DFT results

Compound  Symmetry  Case  Theory  Result
scandium platinum germanide Sc6Pt5Ge  P2/m  -  r2SCAN  mass per unit volume 10.20 g/cm^3; formation energy ΔEcp relative to the most competing phases 56 meV atom⁻¹; energy of cohesion 5.91 eV per atom; electronic DOS g(EF) 0.49 per eV per atom
ordered Hf0.8Zr0.2C  I4/m  (310) surface plane  r2SCAN  specific surface energy 1.84 J m⁻²
ordered UGa0.5Al1.5  R-3m  -  r2SCAN  transport spin polarisation Pt (negative for minority spin) 0.00 %; ωp,min over all directions 2.31 eV; intraband plasma frequency maximised over crystal directions 2.35 eV; resistivity–mean free path product 22.0 10⁻¹⁶ Ω m²; resistivity times electron mean free path along the axis where the product is smallest 21.8 10⁻¹⁶ Ω m²; resistivity–mean free path product along the least favorable axis 22.2 10⁻¹⁶ Ω m²
LiCo2Ni5  Fmm2  -  r2SCAN  shear modulus G 81 GPa; Young's modulus 211 GPa